Calculated properties

Compound & Symmetry & System & experimental value & Method & Remark & ρ(300 K) [uOhm cm] \\
\hline
NbCu$_{2}$Al & P4mm, tetragonal & - & - & GGA-PBEsol & - & 10.9 \\
ZrAuZn$_{2}$ & F-43m, cubic & - & - & r²SCAN & - & 44.7 \\
TiNbCu$_{2}$ & P4/mmm, tetragonal & - & - & GGA-PBEsol & - & 20.3 \\
CaZnSn & C2/m & - & - & r²SCAN & - & 49.8 \\
IrO2 & P42/mnm & +1% uniaxial strain along [100] & unstrained IrO2 (rutile, P42/mnm): resistivity 49 μΩ cm (300 K) & r²SCAN & - & 8.6 \\
HfTaWMo & Pmmm, orthorhombic & fixed TiTaWMo cell & - & GGA-PBEsol & - & 9.4 \\
Rh$_{3}$Zn & P6$_{3}$/mmc, hexagonal & fixed Cu$_{3}$Zn cell & - & GGA-PBEsol & - & 21.4 \\
Zr$_{4}$C$_{2}$SbP & P-6m2, hexagonal & - & - & r²SCAN & - & 93.4 \\
TaRhP & P-62m, hexagonal & - & - & GGA-PBEsol & doubtful & 83.7 \\
Mo$_{5}$Pt$_{3}$ & Cmmm, orthorhombic & - & - & r²SCAN & - & 28.1 \\
Sr$_{2}$Zn$_{3}$ & P-3m1, trigonal & - & - & GGA-PBEsol & - & 28.1 \\
SrCa$_{2}$Zn & P4/mmm, tetragonal & - & - & r²SCAN & - & 19.4 \\